DFT results

When TiHf2O6 (P-31m) is calculated with WC, the Debye temperature from elastic constants is 554.0 K.
We ran LDA on CaFe2Si2N (I4/mmm) (remark: doubtful: it includes the strain energy of another functional's geometry) and found that its heat of formation is -0.79 eV per atom.
When NbZr3N4 (Pmmm) (on the lattice of HfZr3N4) is calculated with SOGGA11, the DOS within ~0.2 eV of EF is 0.364 states/eV per atom.
When MgWS4 (P2/c) is calculated with r2SCAN, the d_min(W–first shell) is 2.229 Å and the longest W–X distance (X = first-shell neighbor) is 2.571 Å.
When ZnIn3PTe4 (P1) is calculated with PET-OMat-S+D3(BJ) (machine-learned potential), the heat of formation is -0.29 eV per atom.
When Zn6S2Te3Se (P1) is calculated with SevenNet-l3i5+D3(BJ) (machine-learned potential), the bulk modulus is 62 GPa.
We ran GW (G₀W₀@r2SCAN) on ScCuO2 (P-421m) and found that its computed band gap Eg is 1.77 eV. As measured, ScCuO2 (phase not stated) has an optical gap of 3.3 eV.
When HfNb2Si2C5 (R3m) is calculated with PET-OMat-S (machine-learned potential), the cell volume per atom is 13.2 A^3/atom.
When K2CaMgF6 (Fm-3m) is calculated with r2SCAN (remark: doubtful), the directionally averaged hole effective mass (harmonic mean) is 3.295 m₀.
When HgPbF6 (R-3) is calculated with HSE06 (remark: doubtful: it relaxed to a cell whose proportions differ from the given one's by over 8%; without LO-TO splitting), the highest phonon wavenumber at q = 0 (without LO–TO splitting) is 553 cm-1.
When SrCaPt3Cu (R3m) is calculated with LDA, the cell volume per atom is 17.9 A^3/atom.
When Al4PAs3 (C2/m) is calculated with PET-OMat-S (machine-learned potential), the cell volume per atom is 18.0 A^3/atom.
When LiScBr4 (P2/m) is calculated with HSE06+D3, the cell volume per atom is 27.9 A^3/atom.
We ran HSE06 on AlIn3S6 (Cm) and found that its heat of formation is -0.79 eV per atom.
We ran r2SCAN on Al3P2Sb (I-4m2) (+2% uniaxial strain along [001]) and found that its mean ε_trans is -0.625 %.
We ran r2SCAN+D3(BJ) on Mg2Zn3Te5 (I-4m2) and found that its heat of formation is -0.72 eV per atom.